Calculated properties

Compound, Symmetry, System, Method, Remark, Result
Ni2Si, Pnma, "W migration by the interstitial mechanism, axes b < a < c", DFT-r2SCAN, "not checked against measurements; the whole cell distorts, so it may depend on the cell's size", migration barrier (along [010]) 1.95 eV; migration barrier (in all three dimensions) 2.39 eV; solution energy at the highest saddle (against bulk W) 6.36 eV
NbAl3, I4/mmm, "Zn migration by the vacancy mechanism, on Al's site, paired with a vacancy of Al", optB86b-vdW on r2SCAN geometries, not checked against measurements; activation energies built on it missed their lab check, migration barrier (within the (001) plane) 1.03 eV; upper bound on the migration barrier (in all three dimensions) 1.18 eV; top of the highest hop in which the guest moves (above the lowest guest-vacancy pair) 1.03 eV